Calculated properties

When an H atom (neighbours Zn at 1.71 Å (which has 3 O), Ga at 1.86 Å (4 O), Zn at 2.02 Å (4 O); nearest O at 2.44 and 2.57 Å) at an O vacancy holding one H (charge +1; as H on metal; the missing O was bonded to 1 Ga and 2 Zn; nearest metals Zn at 1.9 Å, Zn at 2.1 Å, Ga at 2.1 Å, Zn at 2.8 Å and In at 3.3 Å) in InGaZnO$_4$ in the amorphous state is calculated with LAK on r2SCAN geometries (remark: such values missed their lab check, which had only other elements; a learned potential made the glass; includes a lasting rearrangement of the glass; the sign means little, as η is near 1), the ²H quadrupole coupling constant C_Q is 0.043 MHz and the EFG asymmetry parameter η is 0.95.